DFT results

| crystal | theory | volume [Å³/atom] |
|---|---|---|
| β-NaFeO2-type MgN2Si | DFT (PBEsol) | 11 |